Calculated properties

AlGaSe5 (I-4) was studied in DFT (PBEsol), where its static k value equals 20.7.